{"compound": "Li2ZnSiSe2S2", "space_group": "#5", "method": "DSH", "theoretical band gap [eV]": 4.64}
{"compound": "Ga2GeS", "space_group": "I-42d", "method": "WC", "theoretical band gap [eV]": 0.55}
{"compound": "chalcopyrite BeGeAs2", "method": "HISS", "theoretical band gap [eV]": 1.56}
{"compound": "MgCdZnO3", "space_group": "#156", "system": "under uniaxial strain of +1.5% in the [1-100] direction", "method": "HSE06", "theoretical band gap [eV]": 1.98}
{"compound": "MgCdTe2", "space_group": "#6", "method": "RS-DDH", "theoretical band gap [eV]": 2.27}
{"compound": "Cu2SnS3", "space_group": "#9", "method": "optB88-vdW", "theoretical band gap [eV]": 0.00}
{"compound": "BP", "space_group": "P63/mmc", "method": "LDA", "theoretical band gap [eV]": 0.56, "lab value": "BP (adamantine, F-43m): band gap 2.0 eV (300 K)"}
{"compound": "Hf4TiS6Se4", "space_group": "#156", "method": "HSEsol", "theoretical band gap [eV]": 0.89}
{"compound": "HfZr2TiO8", "space_group": "#111", "system": "biaxially strained by +1% in the (100) plane", "method": "GW (G₀W₀@r²SCAN)", "theoretical band gap [eV]": 5.32}
{"compound": "SnSi3", "space_group": "#115", "system": "0.5 GPa", "method": "HSE06", "theoretical band gap [eV]": 0.75}
{"compound": "Ag3Sb", "space_group": "#59", "system": "biaxially strained by +2.25% in the (010) plane", "method": "HISS+SOC", "theoretical band gap [eV]": 0.00, "lab value": "unstrained Ag3Sb (phase not stated): band gap 0 eV (metallic, no gap)"}
{"compound": "Mg6AgSn", "space_group": "#123", "method": "HSE03", "theoretical band gap [eV]": 0.00}
{"compound": "In3AlPSb3", "space_group": "#160", "method": "PBEsol", "theoretical band gap [eV]": 0.00}
{"compound": "TiHfSb", "space_group": "#139", "system": "keeping the TiTaSb lattice", "method": "rev-vdW-DF2", "theoretical band gap [eV]": 0.00}
{"compound": "Sb4Se4BrCl3", "space_group": "P3m1", "system": "-3.6% uniaxial strain along [1-100], other dimensions held", "method": "evGW@r²SCAN", "theoretical band gap [eV]": 1.54}
{"compound": "CaCuO2", "space_group": "P4/mmm", "system": "+2% uniaxial strain along [100]", "method": "HSE06", "theoretical band gap [eV]": 0.00, "lab value": "unstrained CaCuO2 (P4/mmm): band gap 1.5 eV"}